Computed values

1. MgPdZn in Imma, #74: r2SCAN meta-GGA average QTAIM atomic volume of Mg 6.6 Å³, average QTAIM atomic volume of Pd 25.4 Å³, average QTAIM atomic volume of Zn 16.4 Å³
2. CoPtRuO6 in P-31c, #163: r2SCAN+U magnetic moment at the Co site -2.51 μB, magnetic moment at the Pt site 0.15 μB, magnetic moment at the Ru site 1.36 μB, magnetic moment at the O site 0.16 μB
3. ScPSe4 in P-1, #2: r2SCAN+rVV10 average Sc Bader charge 1.79 e, average P Bader charge 0.51 e, average Se Bader charge -0.57 e
4. Cu6MnTaSe8 in F-43m, #216: r2SCAN meta-GGA minimum manganese–selenium bond distance d_min 2.35 Å, minimum copper–selenium bond distance d_min 2.40 Å, minimum tantalum–selenium bond distance d_min 2.44 Å
5. Mo2Fe5SiB2 in P4/mbm: r2SCAN meta-GGA ΔEf -0.16 eV/atom
6. NaAgTiCl6 in P312, #149: r2SCAN+rVV10 per-atom electron population of the occupied Ag(4d) states 9.9, occupied Ag 4d band centre relative to the VBM -1.68 eV, per-atom electron population of the occupied Ti(3d) states 2.4, per-atom electron population of the occupied Cl(3p) states 5.5, occupied Cl 3p band centre relative to the VBM -2.84 eV
7. AgCdO2 in C2/m, #12: r2SCAN meta-GGA compression modulus 127 GPa
8. C7H5ClO3 in P21/c, #14: r2SCAN+rVV10 electron DOS mass mde 4.5 mₑ, effective density of states at the conduction band edge at 300 K 2.4e+20 cm^-3, energy separation between the two lowest conduction bands 0.00 eV, effective mass of holes 3.1 mₑ, density-of-states mass md* for holes 8.3 mₑ, effective density of states in the valence band at 300 K 6e+20 cm^-3
9. YBiTe in I4/mmm, #139: r2SCAN+rVV10 compression modulus 63 GPa
10. In(SH)Se in Cmc21, #36: r2SCAN+rVV10 principal EFG component Vzz at the In site 6.85 ×10²¹ V/m², In quadrupolar asymmetry parameter ηQ 0.08, modulus of the indium nuclear quadrupole coupling e²Qq/h 128 MHz, highest In NQR frequency 21.3 MHz, principal EFG component Vzz at the H site 1.90 ×10²¹ V/m², H quadrupolar asymmetry parameter ηQ 0.03
11. Ce2PbH2 in I4/mmm, #139: r2SCAN meta-GGA solar absorptance αs (opaque) 50 %, VLT (10 nm film) 24 %, width of the photon-energy range with hyperbolic dispersion 0.00 eV, absorptive part ε2 of the interband dielectric function averaged from 800 to 2500 nm 24
12. Li2Pd3O4 in Immm, #71: HSE06 hybrid DFT theoretical band gap 1.86 eV
13. YPd6In in P4/mmm, #123: r2SCAN meta-GGA elastic stiffness constant C11 180 GPa, elastic stiffness constant C12 127 GPa, elastic stiffness constant C13 133 GPa, elastic stiffness constant C33 177 GPa, elastic stiffness constant C44 74.4 GPa, elastic stiffness constant C66 65.8 GPa
14. Y2PdAl6Si4 in R-3m, #166: r2SCAN meta-GGA unscreened intraband plasma energy 3.97 eV, unscreened plasma energy (minimum over polarisation directions) 2.02 eV, lowest plasmon energy ħω_pl 15.71 eV, solar absorptance αs (opaque) 48 %, VLT (10 nm film) 22 %, width of the photon-energy range with hyperbolic dispersion 0.15 eV
15. HfRhGe2 in Pbam, #55: r2SCAN meta-GGA plasma energy ħω_p 2.11 eV, RMS Fermi velocity 2.27 ×10⁵ m/s, product of electrical resistivity ρ and carrier mean free path λ 27.0 ×10⁻¹⁶ Ω m², ωp,min 1.78 eV, max. plasma freq. 2.34 eV, ρλ along the most favorable axis 23.9 ×10⁻¹⁶ Ω m²
16. LaAu5Ga3 in Cmcm, #63: r2SCAN meta-GGA average La Bader charge 1.74 e, average Au Bader charge -0.72 e, average Ga Bader charge 0.62 e
17. Y2RuIn in P4/mmm, #123, recoil-free γ-ray resonance absorption by ruthenium-99: r2SCAN meta-GGA δIS (Ru, rel. to Ru metal) -0.13 mm/s, quadrupolar coupling constant at the Ru nucleus 0.37 mm/s, principal EFG component Vzz at the Ru site 4.78 ×10²¹ V/m², Ru quadrupolar asymmetry parameter ηQ 0.00
18. Ni5Rh6Pt in Cmmm, #65: r2SCAN meta-GGA per-atom electron population of the occupied Ni(3d) states 8.7, EF-referenced center of mass of the occupied Ni 3d partial DOS -2.30 eV, per-atom electron population of the occupied Rh(4d) states 8.3, EF-referenced center of mass of the occupied Rh 4d partial DOS -2.96 eV, per-atom electron population of the occupied Pt(5d) states 8.9, EF-referenced center of mass of the occupied Pt 5d partial DOS -3.94 eV
19. Na3Nd3ZrSe8 in R-3m, #166: r2SCAN+rVV10 ΔEf -1.86 eV/atom
20. Cs2Au3Tl in Pmma, #51: r2SCAN meta-GGA average Cs Bader charge 0.74 e, average Au Bader charge -0.48 e, average Tl Bader charge -0.04 e
21. Pr4Mg5Ge6 in Cmc21: r2SCAN meta-GGA per-atom electron population of the occupied Pr(5d) states 2.2, EF-referenced center of mass of the occupied Pr 5d partial DOS -2.31 eV, per-atom electron population of the occupied Ge(4s) states 1.5, EF-referenced center of mass of the occupied Ge 4s partial DOS -8.45 eV, per-atom electron population of the occupied Ge(4p) states 3.6, EF-referenced center of mass of the occupied Ge 4p partial DOS -2.18 eV
22. La2AgGa2 in C2/m, #12: r2SCAN meta-GGA width of the photon-energy range with hyperbolic dispersion 0.00 eV, absorptive part ε2 of the interband dielectric function averaged from 800 to 2500 nm 35
23. LiCu2PdCl6 in P1: r2SCAN meta-GGA magnetic polarization J 0.054 T
24. LiScVCl6 in P-31c, #163: r2SCAN+U me* (∥ ab) 4.2 mₑ